DFT results

1. Al1 B2 Ga2 P5 in R3m, ordered R3m structure with 43% unlike-atom pairs: DFT (PBEsol) total energy with respect to the R3m configuration with 14% unlike-atom pairs 11.49 meV per atom
2. Na2AlFeO4 in P2/m: MACE-MPA-0 (machine-learned potential) average volume per atom 10.5 Å3/atom